crystal & space group & system & functional & remark & result \\
\hline
tetragonal HfMn$_2$AsP & P4/mmm & - & PBEsol+DMFT & - & largest lasting moment of a d shell in the paramagnet 0.378 μB; largest instantaneous moment of a d shell 1.882 μB; mass enhancement of the quasiparticles 1.402 \\
Sc4CoAg3 & P4/mmm & +2.4% uniaxial strain along [001] & PBEsol+DMFT & - & largest lasting moment of a d shell in the paramagnet 0.331 μB; largest instantaneous moment of a d shell 1.458 μB; mass enhancement of the quasiparticles 1.154 \\
orthorhombic NiPdZn$_{10}$ & Imm2 & - & PBEsol+DMFT & - & largest lasting moment of a d shell in the paramagnet 0.036 μB; largest instantaneous moment of a d shell 0.872 μB; mass enhancement of the quasiparticles 1.054 \\
orthorhombic Zr$_2$TiPt$_4$Si$_4$ & Immm & - & PBEsol+DMFT & - & largest lasting moment of a d shell in the paramagnet 0.219 μB; largest instantaneous moment of a d shell 1.628 μB; mass enhancement of the quasiparticles 1.107 \\
orthorhombic BaCuO$_2$ & Cmmm & - & PBEsol+DMFT & - & largest lasting moment of a d shell in the paramagnet 0.781 μB; largest instantaneous moment of a d shell 0.916 μB \\
rhombohedral MnFe$_2$Al$_4$ & R-3m & - & PBEsol+DMFT & - & largest lasting moment of a d shell in the paramagnet 2.919 μB; largest instantaneous moment of a d shell 3.181 μB \\
NbWS5 & P21/m & - & PBEsol+DMFT & - & largest lasting moment of a d shell in the paramagnet 0.097 μB; largest instantaneous moment of a d shell 1.656 μB; mass enhancement of the quasiparticles 1.072 \\
monoclinic CrInTe$_4$ & P2/m & [010] axis strained uniaxially by -3% & PBEsol+DMFT & - & largest lasting moment of a d shell in the paramagnet 2.968 μB; largest instantaneous moment of a d shell 3.264 μB \\
tetragonal MnCoFe$_2$ & P4/mmm & [001] axis strained uniaxially by +0.75% & PBEsol+DMFT & - & largest lasting moment of a d shell in the paramagnet 1.770 μB; largest instantaneous moment of a d shell 2.533 μB \\
monoclinic V$_4$AgAuS$_8$ & Cm & at 4.5 GPa & PBEsol+DMFT & - & largest lasting moment of a d shell in the paramagnet 0.414 μB; largest instantaneous moment of a d shell 1.825 μB; mass enhancement of the quasiparticles 1.436 \\
orthorhombic Ru$_2$V$_2$CN$_3$ & Cmmm & in the unit cell of Ti$_2$V$_2$CN$_3$ & PBEsol+DMFT & - & largest lasting moment of a d shell in the paramagnet 0.154 μB; largest instantaneous moment of a d shell 1.645 μB; mass enhancement of the quasiparticles 1.230 \\
hexagonal Ti$_4$InN$_2$S & P-6m2 & -1.2% equibiaxial strain in (11-20) & PBEsol+DMFT & - & largest lasting moment of a d shell in the paramagnet 0.090 μB; largest instantaneous moment of a d shell 1.553 μB; mass enhancement of the quasiparticles 1.193 \\
tetragonal Mn$_3$N$_2$ & I4/mmm & +1% equibiaxial strain in (001) & PBEsol+DMFT & not the ground state & largest lasting moment of a d shell in the paramagnet 3.706 μB; largest instantaneous moment of a d shell 3.880 μB \\
Ti5Co4Ag & P4/mmm & +0.5% uniaxial strain along [110] & PBEsol+DMFT & - & largest lasting moment of a d shell in the paramagnet 0.419 μB; largest instantaneous moment of a d shell 1.687 μB; mass enhancement of the quasiparticles 1.518 \\
Cu2MnGeS4 & I-42m & - & PBEsol+DMFT & - & largest lasting moment of a d shell in the paramagnet 4.757 μB; largest instantaneous moment of a d shell 4.784 μB \\
monoclinic MnTaSe$_3$ & P2$_1$/m & at 2 GPa & PBEsol+DMFT & - & largest lasting moment of a d shell in the paramagnet 3.695 μB; largest instantaneous moment of a d shell 3.845 μB \\
Rb2NbSeCl5 & I4mm & - & PBEsol+DMFT & - & largest lasting moment of a d shell in the paramagnet 0.000 μB; largest instantaneous moment of a d shell 1.563 μB \\
HfTiSi & P4/nmm & - & PBEsol+DMFT & - & largest lasting moment of a d shell in the paramagnet 0.260 μB; largest instantaneous moment of a d shell 1.653 μB; mass enhancement of the quasiparticles 1.220 \\
Cr2ZrTi2CN4 & Imm2 & - & PBEsol+DMFT & - & largest lasting moment of a d shell in the paramagnet 2.392 μB; largest instantaneous moment of a d shell 2.829 μB \\
monoclinic MnGeS$_4$ & C2/m & - & PBEsol+DMFT & - & largest lasting moment of a d shell in the paramagnet 3.198 μB; largest instantaneous moment of a d shell 3.432 μB \\
cubic TaRuCoGa & F-43m & +1% equibiaxial strain in (111) & PBEsol+DMFT & - & largest lasting moment of a d shell in the paramagnet 0.568 μB; largest instantaneous moment of a d shell 1.492 μB; mass enhancement of the quasiparticles 1.758 \\
Nb7Cr & I4/mmm & - & PBEsol+DMFT & - & largest lasting moment of a d shell in the paramagnet 0.636 μB; largest instantaneous moment of a d shell 2.153 μB; mass enhancement of the quasiparticles 1.202 \\
trigonal ordered MoS$_{1.25}$Se$_{0.5}$Te$_{0.25}$ & P3m1 & - & PBEsol+DMFT & - & largest lasting moment of a d shell in the paramagnet 0.084 μB; largest instantaneous moment of a d shell 1.753 μB \\
tetragonal Nb$_3$Pt$_5$ & P4/mmm & - & PBEsol+DMFT & - & largest lasting moment of a d shell in the paramagnet 0.147 μB; largest instantaneous moment of a d shell 1.720 μB; mass enhancement of the quasiparticles 1.064 \\